Calculated properties

At the r2SCAN level, rhombohedral SmZnPO [R-3m] shows a c_v at 298 K of 0.334 J/(g K).

According to r2SCAN+rVV10, rhombohedral BiSiTe3 [R-3] (at 300 K) has a median speed of heat-carrying phonons along the lowest-κ direction of 0.84 km s⁻¹ and a median lifetime of heat-carrying phonons along the direction of lowest thermal conductivity of 58 ps.

According to r2SCAN, rhombohedral Sr7Sn(BO3)6 [R-3] has a calculated energy gap of 4.57 eV.

At the r2SCAN level, Zr4ON3 [Cmmm] (remark: without LO-TO splitting) shows a highest phonon wavenumber at q = 0 (without LO–TO splitting) of 611 cm-1.

At the r2SCAN+rVV10 level, triclinic YPSe2S2 [P-1] shows an Y phonon band center of 137 cm-1, a P phonon band center of 395 cm-1, a Se phonon band center of 141 cm-1 and a S phonon band center of 250 cm-1.

According to r2SCAN with spin–orbit coupling, hole carriers in trigonal neodymium dioxymonocyanamide [P-3m1] has a thermoelectric power at 300 K and a carrier density of 1e+18 cm⁻³ of 727 μV/K, a thermoelectric power at 300 K and a carrier density of 1e+19 cm⁻³ of 528 μV/K, a thermoelectric power at 300 K and a carrier density of 1e+20 cm⁻³ of 333 μV/K and a thermoelectric power at 300 K and a carrier density of 1e+21 cm⁻³ of 156 μV/K.

At the r2SCAN level, double perovskite LiNd2OsO6 (at 300 K) shows a frequency below which phonons contribute 50% of κ_L in 100 nm grains of 61 cm-1 and a frequency below which phonons contribute 90% of κ_L in 100 nm grains of 149 cm-1.

According to r2SCAN+rVV10, monoclinic C13H9CoNO5 [C2/c] has a maximum phonon frequency of 3268 cm-1, an average phonon frequency ⟨ω⟩ of 1028 cm-1, a Debye temperature θ_D from the average phonon frequency of 1972 K, a largest gap in the vibrational density of states (VDOS) of 1521 cm-1, a ZPE of 191.1 meV atom⁻¹ and a c_v at 298 K of 0.913 J/(g K).

According to HSE06 with spin–orbit coupling, n-type carriers in triclinic Ba(AsF6)F [P-1] has a thermoelectric power at 300 K and a carrier density of 1e+18 cm⁻³ of -479 μV/K, a thermoelectric power at 300 K and a carrier density of 1e+19 cm⁻³ of -284 μV/K, a thermoelectric power at 300 K and a carrier density of 1e+20 cm⁻³ of -114 μV/K and a thermoelectric power at 300 K and a carrier density of 1e+21 cm⁻³ of -28 μV/K.

According to r2SCAN and HSE06, triclinic V4O5(AsO4)2 [P1] has a maximum squared thickness-shear coupling factor of 4.2 %, a largest thin-film piezoelectric coefficient e_31,f of 0.85 C m⁻² and a max. energy harvesting FoM of 5.4 GPa.

According to r2SCAN, chalcopyrite ZnSnP2 [I-42d] (at 300 K) has a cubic anharmonic force as a percentage of the harmonic force at classical thermal displacements of 17, a Γ_4ph as a percentage of Γ_total for heat-carrying phonons of 14 and a wave-like tunneling share of κ_L in percent of 0.00.

According to r2SCAN, Be2SiO4 [R-3] (at 300 K) has a median mean free path (MFP) of heat-conducting phonons of 170 nm, a median group speed of heat-conducting phonon modes of 5.6 km s⁻¹ and a κ-weighted median phonon relaxation time of 31 ps.

According to r2SCAN+U and HSE06, triclinic zinc manganese tantalum oxide Zn2MnTaO6 [P1] has an effective e_33 along the optimum direction of 1.01 C m⁻², a highest longitudinal piezoelectric charge constant d of 7.4 pC/N, a largest shear piezoelectric modulus d of 12.2 pC/N, a magnitude of the hydrostatic piezoelectric coefficient d_h of 1.2 pC/N, a maximum longitudinal g coefficient of 23.4 mV m/N and a maximum k_t² of 1.3 %.

At the r2SCAN level, monoclinic Sc3Te2S2 [C2/m] shows a % change in a per 1% change in cell volume of 0.28, a percent change in lattice parameter b per 1% change in volume of 0.33 and a percent change in lattice parameter c per 1% change in volume of 0.39.

According to r2SCAN, CuSeO3 [P-1] (remark: without LO-TO splitting) has a highest phonon wavenumber at q = 0 (without LO–TO splitting) of 831 cm-1.

According to r2SCAN, orthorhombic aluminum monoxycarbide [Pna2_1] (at 600 K) has a single-grain lattice thermal conductivity κ_l (a axis, 100 nm grain) of 9.7 W/m·K, a phonon thermal conductivity in the b direction inside one 100 nm grain of 12 W/m·K and a κ_L ∥ c (within one 100 nm grain) of 12 W/m·K.

According to r2SCAN+rVV10, MgHg2Se2S [Cmc21] has a c_v at 298 K of 0.229 J/(g K).

According to HSE06 with spin–orbit coupling, n-type carriers in trigonal Ca3P6O6N8 [P-3] has a maximum PF/τ at 300 K with a Seebeck coefficient of at least 100 μV/K in magnitude of 3.3 ×10¹⁰ W/(m K² s) and a maximum PF/τ at 600 K with a Seebeck coefficient of at least 100 μV/K in magnitude of 11 ×10¹⁰ W/(m K² s).

At the r2SCAN level, orthorhombic Gd2TiO5 (at 300 K) shows a cubic anharmonic force as a percentage of the harmonic force at classical thermal displacements of 14, a Γ_4ph as a percentage of Γ_total for heat-carrying phonons of 3 and a wave-like tunneling share of κ_L in percent of 8.

According to r2SCAN+U, orthorhombic magnesium cobalt vanadium oxide Mg14CoVO16 [Pmmm] (at 600 K) has a cubic anharmonic force as a percentage of the harmonic force at classical thermal displacements of 18 and a Γ_4ph as a percentage of Γ_total for heat-carrying phonons of 9.

At the r2SCAN+rVV10 level, tetragonal cadmium diarsenide [I4_122] shows an a-axis CTE at 300 K of 8.6 ×10⁻⁶ K⁻¹, a thermal expansion coefficient along the b axis at 300 K of 8.6 ×10⁻⁶ K⁻¹ and an axial thermal expansivity α_c at 300 K of 7.4 ×10⁻⁶ K⁻¹.

According to r2SCAN, tetragonal hafnium tin oxide HfSnO4 [I-4m2] has an optical permittivity ε_opt of 3.81, an ε_ion of 6.30, a refractive index of 1.95, a birefringence δ of 0.014, an electronic zero-frequency reflectivity R(0) of 0.104 and an electronic polarisability of 9.62 Å³ per formula unit.

At the r2SCAN with spin–orbit coupling level, La2Pt2O7 [Fd-3m] (remark: The undoped crystal's own electrons and holes change the coefficient by 10 μV/K or more up to 10¹⁹ per cm³ at 900 K, and the second set's often at heavier doping and lower temperature too. Those values, of which some even have their sign reversed, hang on the gap, and on giving electrons and holes the same relaxation time. r2SCAN usually makes a gap too narrow. HSE06 gives these bands a gap of 2.43 eV; The holes are so heavy that they may hop rather than move in bands, which the calculation assumes) shows an intrinsic electrical conductivity divided by the relaxation time at 600 K of 0.00023 ×10¹⁸ per Ω m s and an intrinsic electrical conductivity divided by the relaxation time at 900 K of 0.015 ×10¹⁸ per Ω m s.

According to r2SCAN with spin–orbit coupling, hole carriers in triclinic BiB4O6(OH)3 [P-1] has a peak τ-scaled power factor σS²/τ at 300 K of 7.8 ×10¹⁰ W/(m K² s), a peak τ-scaled power factor σS²/τ at 600 K of 13 ×10¹⁰ W/(m K² s) and a peak τ-scaled power factor σS²/τ at 900 K of 16 ×10¹⁰ W/(m K² s).

At the r2SCAN with spin–orbit coupling level, n-type carriers in monoclinic BiTeS [C2/m] (remark: The undoped crystal's own electrons and holes change the coefficient by 10 μV/K or more up to 10²⁰ per cm³ at 300 K, up to 10²⁰ at 600 K and up to 10²⁰ at 900 K, and the second set's often at heavier doping and lower temperature too. Those values hang on the overlap, and on giving electrons and holes the same relaxation time. r2SCAN can close a real gap. HSE06 gives these bands no gap) shows a peak τ-scaled power factor σS²/τ at 300 K of 34 ×10¹⁰ W/(m K² s), a peak τ-scaled power factor σS²/τ at 600 K of 66 ×10¹⁰ W/(m K² s) and a peak τ-scaled power factor σS²/τ at 900 K of 79 ×10¹⁰ W/(m K² s).

According to r2SCAN with spin–orbit coupling, orthorhombic AuAsTe [Pca2_1] (remark: The undoped crystal's own electrons and holes change the coefficient by 10 μV/K or more up to 10¹⁸ per cm³ at 600 K and up to 10¹⁹ at 900 K, and the second set's often at heavier doping and lower temperature too. Those values, of which some even have their sign reversed, hang on the gap, and on giving electrons and holes the same relaxation time. r2SCAN usually makes a gap too narrow. HSE06 gives these bands a gap of 0.72 eV) has an intrinsic carrier concentration at 300 K of 9.7e+14 per cm³, an intrinsic carrier concentration at 600 K of 5e+17 per cm³ and an intrinsic carrier concentration at 900 K of 6e+18 per cm³.

According to HSE06, hole carriers in orthorhombic yttrium molybdate [Pba2] (remark: The holes are so heavy that they may hop rather than move in bands, which the calculation assumes) has a peak τ-scaled power factor σS²/τ at 300 K of 2.0 ×10¹⁰ W/(m K² s), a peak τ-scaled power factor σS²/τ at 600 K of 2.9 ×10¹⁰ W/(m K² s) and a peak τ-scaled power factor σS²/τ at 900 K of 3.2 ×10¹⁰ W/(m K² s).

According to r2SCAN+U, monoclinic vanadyl molybdate [Cm] (at 300 K) has a phonon frequency at which cumulative κ_lat reaches 50% of the total of 74 cm-1 and a phonon frequency at which cumulative κ_lat reaches 90% of the total of 263 cm-1.

At the r2SCAN+rVV10 level, HgZnTe2 [Cm] shows a c_v at 298 K of 0.186 J/(g K).

At the r2SCAN level, cubic intermetallic Ni3Ga7 [Im-3m] shows a highest phonon energy ħω_max of 38 meV.

According to r2SCAN with spin–orbit coupling, hole carriers in monoclinic bismuth disulfide [C2/m] (remark: The undoped crystal's own electrons and holes change the coefficient by 10 μV/K or more up to 10¹⁸ per cm³ at 900 K, and the second set's often at heavier doping and lower temperature too. Those values hang on the gap, and on giving electrons and holes the same relaxation time. r2SCAN usually makes a gap too narrow. HSE06 gives these bands a gap of 1.23 eV) has a thermoelectric power at 900 K and a carrier density of 1e+18 cm⁻³ of 512 μV/K, a thermoelectric power at 900 K and a carrier density of 1e+19 cm⁻³ of 508 μV/K, a thermoelectric power at 900 K and a carrier density of 1e+20 cm⁻³ of 315 μV/K and a thermoelectric power at 900 K and a carrier density of 1e+21 cm⁻³ of 135 μV/K.

According to r2SCAN, Cu6GeWS8 [P63mc] has a maximum polar LO phonon wavenumber of 441 cm-1.